Computed values

| crystal | symmetry | system | theory | remark | result |
|---|---|---|---|---|---|
| Fe-doped layered hexagonal AlN (16.7% of cation sites, layers held flat) | - | no applied stress, one SQS realization with cell contents Al40Fe8N48 | r²SCAN | not checked against measurements; an electronic state is unsure | energy relative to the wurtzite phase 203.1 meV per formula unit |
| gas-phase oxidative addition of PH3 to Ru(CO)4 to form RuH(PH2)(CO)4 | - | - | CCSD(T)//ωB97X-D3(BJ) | the same calculation in ωB97M-V missed its lab check on transition metals' reaction enthalpies | reaction enthalpy at 298 K -121.3 kJ/mol |
| the reaction IrO(CH2CHCHCH2)* → Ir(CH2CHCHCH2)* + O* on Ir(100) | - | - | r2SCAN+rVV10//rev-vdW-DF2 | the same calculation in rev-vdW-DF2 missed its lab check | activation barrier from the adsorbed reactant 0.62 eV |
| aqueous reaction SiF3-OH + H2PO4⁻ (Si–O bond scission) | - | associative pathway, 3 additional explicit waters, etchant concentration 1 mol/L | LC-ωPBE-D3(BJ)/SMD//B3LYP-D4 | this method missed its lab check | Gibbs energy barrier at 25 °C (largest rise from the reactants or any minimum reached first) 48.3 kJ/mol; log10 of the Eyring rate per bond in s⁻¹ (25 °C, 1 mol/L of etchant) 4.3 |
| bare TiN (100) substrate | - | C atom (in C2H6N; bonded to 3 H and N; one of 2 alike) of the adsorbed product of the step ZrCp(NMe2)3 → Zr(C5H5)(NMe2)2* + NMe2*, at a coverage of 0.86/nm² | PBEsol ΔSCF on r2SCAN+rVV10 geometries | its lab check passed, but had no case like this; the program warned about the relaxation's electronic state; the product may have lower forms; the hole is probably overscreened in this small cell | core-level C 1s binding energy (from the Fermi level, calibrated to one measured line) 286.03 eV |
| gas-phase protolysis Cu(iPr-amd) + HN(CH3)2 → Cu(N(CH3)2) + HiPr-amd | - | HiPr-amd: N,N'-diisopropylacetamidine, iPr-amd: N,N'-diisopropylacetamidinate | ωB97M-V//ωB97X-D3(BJ) | this method missed its lab check on activation energies; the saddle lies below the separated products | activation enthalpy at 298 K (from separated reactants, singlet path) -80.5 kJ/mol |
| cubic Sc2O3 | Ia-3 | interstitial He, in the lowest form on its migration path | r²SCAN | not checked against measurements | relaxation volume (charge 0) 2.6 Å³ |
| cubic In2O3 | - | sodium interstitial (Na_i), q = +1 | r²SCAN | - | on-site force constant of Na (softest direction) 8.6 eV/Å²; on-site force constant of Na (intermediate direction) 9.2 eV/Å²; on-site force constant of Na (stiffest direction) 9.2 eV/Å² |
| Cl loss from MoO2Cl2* to give MoO2Cl* and Cl* on the Si-terminated (110) facet of Mo3Si already carrying 11.8 O adatoms per nm² | - | in-plane cell area 1.35 nm² | harmonic transition-state theory on rev-vdW-DF2 | this method missed its lab check on clean surfaces' barriers; the surface itself rearranges; the layer rearranges into a higher form than its reference, and a lower one may exist; it may split as it lands; the layer has a lower arrangement that the search missed | log10 of the forward rate constant in s⁻¹ (200 °C) 7.1; log10 of the forward rate constant in s⁻¹ (300 °C) 8.0; log10 of the forward rate constant in s⁻¹ (400 °C) 8.6 |
| monolayer of MoS2, then modified (added O: 11.5 per nm²) | - | recoil ejection of SO2 from the surface, kick along the outward normal to the group SO2 as a whole, which has 2 S-O bonds to the surface and whose S lies 3.55 Å below the highest atom, 1.40 nm² cell at 0 K | r²SCAN | - | mean length of its S-O bonds to the surface (before the kick) 1.57 Å; mean S-O bond length within the group (before the kick) 1.42 Å; total Bader charge of the group (before the kick) 1.22 e; Bader charge of the kicked S (before the kick) 3.90 e; mean Bader charge of the O bonded to it (before the kick) -1.25 e |
| gaseous Pt(CO)3(PMe3) | - | name: tricarbonyl(trimethylphosphine)platinum | binary-encounter-Bethe (BEB) theory on Hartree-Fock orbitals with an ωB97M-V threshold | not checked against measurements | electron-impact ionization rate coefficient (Maxwellian electrons, kT = 2 eV) 8.2e-16 m³/s; electron-impact ionization rate coefficient (Maxwellian electrons, kT = 3 eV) 5.2e-15 m³/s; electron-impact ionization rate coefficient (Maxwellian electrons, kT = 5 eV) 3e-14 m³/s; electron-impact ionization rate coefficient (Maxwellian electrons, kT = 10 eV) 1.6e-13 m³/s |
| oxygen vacancy (V_O) in the vicinity of the β-Ga2O3(-201)/amorphous Al2O3 interface | - | 6.0 Å into the β-Ga2O3 from interface 1, at a site bonded to 4 Ga, Fermi level at the VBM of β-Ga2O3, against O2 molecules | HSE | one site in one model; not checked against measurements | formation energy (charge +2) -1.48 eV; formation energy (charge +1) 2.12 eV; formation energy (charge 0) 4.96 eV |
| Rh | Fm-3m, #225 | randomly distributed substitutional Zr on Rh sites, concentration of 5.8 per 100 host sites, no thermal vibrations, isotropic average | r2SCAN + Kubo-Greenwood on PBEsol geometries | - | residual resistivity 17.4 μΩ cm; residual resistivity per defect concentration 3.0 μΩ cm per % of sites |
| OH-terminated α-cristobalite SiO2(101) with 4.9 OH nm⁻² as single silanols | - | reaction O-H* + AsCl3 → O-AsCl2* + HCl (first ligand exchange), in-plane supercell area of 1.63 nm² | transition-state theory on HSE06-D3(BJ)//r2SCAN+rVV10 with a CCSD(T) cluster correction | r2SCAN+rVV10 missed its lab check on barriers | log10 of the rate constant of crossing the barrier in s⁻¹ (from the adsorbed state, 300 °C) 2.0; log10 of the rate constant of crossing the barrier in s⁻¹ (from the adsorbed state, 400 °C) 3.4 |
| α-Al2O3 | - | tantalum interstitial (Ta_i), charge +2, spin 1/2, about Ci symmetry, nucleus: O with 4 Al at 1.88 to 2.21 Å and 1 Ta at 2.08 Å, 2.08 Å from the atom with the most spin, mean of 2 alike | HSE | this charge is never the stable one | isotropic ¹⁷O hyperfine coupling a 2.88 MHz; axial ¹⁷O hyperfine coupling b (A∥ = a + 2b) -3.79 MHz; quadrupole coupling eQVzz/h of ¹⁷O -1.19 MHz; field-gradient asymmetry η 0.24; net spin on the atom (in its Voronoi cell) 0.032 electrons; net p spin on the atom (in its PAW sphere) 0.004 electrons |
| the transition state of the gas-phase protolysis Al(CH3)2Cl + CH3SH → Al(CH3S)(CH3)Cl + CH4 | - | singlet path | ωB97X-D3(BJ) | - | H-C distance (forming bond) 1.53 Å; H-C Mayer bond order (forming bond) 0.28 |